Computed values

According to HSE06, Y<sub>3</sub>Bi<sub>4</sub>O<sub>8</sub>Cl<sub>5</sub> (P4mm, no. 99) has a calculated bandgap energy of 1.60 eV.
At the HSE06 level, cesium hexafluorotitanate (P-3m1, no. 164) shows a calculated bandgap energy of 7.29 eV.
At the r2SCAN+rVV10 level, Cs<sub>6</sub>OTeBr<sub>2</sub> (R3, no. 146) shows a calculated bandgap energy of 1.45 eV.
At the r2SCAN level, Nb2Co4GaGe (P4/mmm) shows a calculated bandgap energy of 0.00 eV.